Simulation summary

compound  space group  case  theory  remark  result
HgZn₂SeTe₂  #156  -  PET-MAD-S 1.6 (machine-learned potential)  -  shear modulus (Hill average) 18.96 GPa; Young's modulus (Hill average) 50.01 GPa; elastic constant C11 71.25 GPa; elastic constant C12 29.14 GPa; elastic constant C13 32.38 GPa; elastic constant C33 86.50 GPa
TiVC  #129  on the lattice of TiVN  DFT (PBEsol)  -  resistivity times mean free path, ρλ (along c) 10.41 10⁻¹⁶ Ω m²
Sc₃ZnGa₂  #123  -  DFT (r2SCAN)  -  resistivity times mean free path, ρλ (along c) 35.88 10⁻¹⁶ Ω m²
Ti2SSeTe2  Pm  -  hybrid DFT (HSE06)  doubtful: it includes the strain energy of another functional's geometry  energy of formation -1.1 eV/atom
Gd₃ZrO  #115  -3% uniaxial strain along [001]  MACE-MPA-0 (machine-learned potential)  -  highest zone-centre vibration of the computed cell 386.2 cm⁻¹; energy relative to the unstrained cell 6.894 meV/atom; uniaxial stress, positive in tension -3.229 GPa
CoIrGe2  Pmn21  +2% uniaxial strain along [010], other dimensions held  PET-MAD-S 1.6 (machine-learned potential)  -  lowest optical phonon at the zone centre (negative if imaginary) 88.64 cm⁻¹
Ag2ThBr6  P-31m  -  rVV10  without LO-TO splitting  top optical phonon 174 cm-1
IrRuSi₂  #31  -  DFT (PBEsol)  -  density of states within about 0.2 eV of the Fermi level 0.310 states/eV per atom; shear modulus (Hill average) 129.6 GPa; Young's modulus (Hill average) 331.4 GPa; Poisson's ratio (Hill average) 0.279; longitudinal speed of sound in a polycrystal 6.260 km/s; transverse speed of sound in a polycrystal 3.467 km/s